Computed values

* YAG (Al5Y3O12) (Ia-3d), selenium dopant on an oxygen site (Se_O): r2SCAN with HSE06 band edges (remark: a further charge may be stable; the carriers may be the host's own; a charge may not be stable) maximum stable charge state 6 e
* zinc-blende GaSb (F-43m), Sr on Ga's site: DD-RSH-CAM (remark: this method missed its lab check) maximum stable charge state 1 e, lower end of the stable charge-state range -1 e
* MgZnO2 (Pmc21), B on Mg's site, an ordered alloy: r2SCAN with HSE06 band edges (remark: a further charge may be stable; this method missed its lab check) maximum stable charge state 1 e, lower end of the stable charge-state range 0.00 e
* cubic aluminum antimonide AlSb (F-43m), potassium in an interstitial position (K_i): r2SCAN+rVV10 with HSE06 band edges (remark: a lower state may be missing) maximum stable charge state 1 e, lower end of the stable charge-state range 0.00 e
* tetragonal indium aluminum phosphide InAlP2 (P-4m2), antimony dopant on an indium site (Sb_In): HSE06 hybrid DFT maximum stable charge state 2 e, lower end of the stable charge-state range -1 e
* cubic magnesium cadmium telluride Mg3CdTe4 (P-43m), bismuth dopant on a magnesium site (Bi_Mg), ordered alloy: DD-RSH-CAM (remark: a charge may not be stable) maximum stable charge state 2 e
* rhombohedral TiBaO3, phosphorus dopant on an oxygen site (P_O): HSE06 hybrid DFT (remark: a further charge may be stable; not checked against measurements) maximum stable charge state 7 e, lower end of the stable charge-state range -1 e
* luzonite Ga3AlAs4 (P-43m), interstitial Cl, an ordered alloy: HSE06 hybrid DFT (remark: a lower state may be missing; this method missed its lab check) maximum stable charge state 1 e, lower end of the stable charge-state range -1 e
* orthorhombic Sb2Se3, barium dopant on an antimony site (Ba_Sb), substitutional on Wyckoff letter c (multiplicity 4), selenium coordination number 6, mean neighbour distance 2.95 Å: HSE06 hybrid DFT (remark: not checked against measurements) maximum stable charge state 1 e, lower end of the stable charge-state range -1 e
* cubic copper oxide Cu2O (Pn-3m), manganese in an interstitial position (Mn_i): HSE06 hybrid DFT (remark: a lower state may be missing; this method missed its lab check) maximum stable charge state 2 e
* ferroelectric Ta2Bi2SrO9, magnesium dopant on a bismuth site (Mg_Bi): r2SCAN with HSE06 band edges (remark: a further charge may be stable; this method missed its lab check) maximum stable charge state 1 e, lower end of the stable charge-state range -1 e
* galena (PbS) (Fm-3m), scandium dopant on a lead site (Sc_Pb): HSE06 hybrid DFT (remark: a further charge may be stable; this method missed its lab check) maximum stable charge state 1 e, lower end of the stable charge-state range 0.00 e
* MgZnSe2 (P-4m2), interstitial Ag, an ordered alloy: r2SCAN+rVV10 with HSE06 band edges (remark: a lower state may be missing; a further charge may be stable) maximum stable charge state 1 e, lower end of the stable charge-state range -1 e
* triclinic Ge4SeS3 (P-1), chlorine dopant on a sulfur site (Cl_S), ordered alloy, Wyckoff position 2i, coordinated by 3 Ge at an average distance of 2.44 Å: HSE06 hybrid DFT (remark: this method missed its lab check) maximum stable charge state 1 e, lower end of the stable charge-state range -1 e
* ferroelectric NbLiO3 (R3c), iron in an interstitial position (Fe_i): r2SCAN with HSE06 band edges (remark: a lower state may be missing; a charge may not be stable; the carriers may be the host's own; a further charge may be stable) maximum stable charge state 6 e
* zinc-blende BN, scandium dopant on a boron site (Sc_B): DD-RSH-CAM maximum stable charge state 1 e, lower end of the stable charge-state range 0.00 e
* orthorhombic hafnium oxide HfO2 (Pca21), argon in an interstitial position (Ar_i): r2SCAN with HSE06 band edges (remark: the carriers may be the host's own; a lower state may be missing; a charge may not be stable; the guest may have taken a host atom's site; a further charge may be stable) maximum stable charge state 3 e
* tetragonal Al2SbAs (P-4m2), silicon in an interstitial position (Si_i), ordered alloy: DD-RSH-CAM (remark: a further charge may be stable; a lower state may be missing; this method missed its lab check) maximum stable charge state 2 e, lower end of the stable charge-state range 0.00 e
* cubic Zn4SeS3 (P-43m), erbium dopant on a zinc site (Er_Zn), ordered alloy: HSE06 hybrid DFT (remark: this method missed its lab check) maximum stable charge state 1 e, lower end of the stable charge-state range 0.00 e
* HfZrO4 (P21), interstitial Au, an ordered alloy: HSE06 hybrid DFT (remark: a lower state may be missing; the carriers may be the host's own; a charge may not be stable; a further charge may be stable; this method missed its lab check) maximum stable charge state 4 e
* zinc-blende BP (F-43m), erbium dopant on a boron site: HSE06 hybrid DFT maximum stable charge state 1 e, lower end of the stable charge-state range 0.00 e
* orthorhombic lead zirconium oxide PbZrO3 (Pbam), carbon in an interstitial position (C_i): r2SCAN with HSE06 band edges (remark: a lower state may be missing; a further charge may be stable) maximum stable charge state 4 e, lower end of the stable charge-state range -2 e
* B-Nb2O5 (C2/c), silver in an interstitial position (Ag_i): HSE06 hybrid DFT (remark: a further charge may be stable; a lower state may be missing; this method missed its lab check) maximum stable charge state 5 e, lower end of the stable charge-state range 0.00 e
* MgZn7Se8 (F-43m), B on Mg's site, an ordered alloy: DD-RSH-CAM (remark: a charge may not be stable; a further charge may be stable; this method missed its lab check) maximum stable charge state 1 e, lower end of the stable charge-state range -1 e
* 2H-MoTe2, platinum dopant on a molybdenum site (Pt_Mo): HSE06 hybrid DFT maximum stable charge state 1 e
* argutite (GeO2), molybdenum in an interstitial position (Mo_i): r2SCAN with HSE06 band edges (remark: a lower state may be missing; a further charge may be stable) maximum stable charge state 6 e, lower end of the stable charge-state range 1 e
* rhombohedral Bi2Se3 (R-3m), carbon in an interstitial position (C_i): DD-RSH-CAM (remark: a lower state may be missing; a further charge may be stable; this method missed its lab check) maximum stable charge state 4 e
* zinc-blende CdTe (F-43m), Ge on Te's site: HSE06 hybrid DFT (remark: a charge may not be stable; a further charge may be stable) maximum stable charge state 4 e, lower end of the stable charge-state range -2 e
* Al4Sb3As (P-43m), F on Sb's site, an ordered alloy: HSE06 hybrid DFT maximum stable charge state 2 e
* monoclinic Al7BN8 (Cm), palladium dopant on an aluminum site (Pd_Al), chemically ordered alloy, 4b site, 4 N neighbors, mean bond length 1.90 Å: HSE06 hybrid DFT maximum stable charge state 3 e, lower end of the stable charge-state range -3 e
* α-AlF3 (R-3c), potassium in an interstitial position (K_i): DD-RSH-CAM (remark: a lower state may be missing; a further charge may be stable; this method missed its lab check) maximum stable charge state 1 e, lower end of the stable charge-state range 0.00 e
* cubic gallium aluminum phosphide Ga3AlP4 (P-43m), silicon dopant on an aluminum site (Si_Al), ordered alloy: DD-RSH-CAM (remark: this method missed its lab check) maximum stable charge state 1 e, lower end of the stable charge-state range 0.00 e